At the DFT-r2SCAN level, K2GeBr4 (C2/m) (+1% (001) biaxial strain) shows a calculated band gap of 2.58 eV.

At the MACE-MPA-0 (machine-learned potential) level, Pt2RhCu3 (P4/mmm) shows a lowest optical phonon at the zone centre (negative if imaginary) of 61.11 cm⁻¹.

According to DFT-PBEsol, Mg4N2Se (Cmcm) (remark: doubtful) has a static permittivity of 18.4.

According to DFT-PBEsol, TaZr2TiN4 (Pmm2) (at the lattice parameters of HfZr2TiN4) has a phonon-limited resistivity at 300 K of 21.3 μΩ cm.